| formula | symmetry | functional | specific surface energy [J/m^2] |
|---|---|---|---|
| RhF₃ (11-20) | R-3c | r²SCAN | 1.35 |